Ba2Mg4Ge3 in P-62m by hybrid DFT (HSE06) -> theoretical lowest direct bandgap 0.28 eV, theoretical E<sub>g</sub> (with SOC) 0.00 eV
indium(III) selenide in No. 14 by hybrid DFT (HSE06) -> theoretical lowest direct bandgap 1.66 eV, theoretical E<sub>g</sub> (with SOC) 1.48 eV [experiment: In2Se3 (phase not stated): smallest direct gap = 1.42 eV (direct); In2Se3 (α): band gap = 1.2 eV]